DFT results

cesium copper selenide CsCuSe [P63/mmc, hexagonal] by QSGW (remark: doubtful) → calculated band gap 2.12 eV
rubidium sodium zinc sulfide RbNaZnS2 [C2/c, monoclinic] by HSEsol → calculated band gap 3.28 eV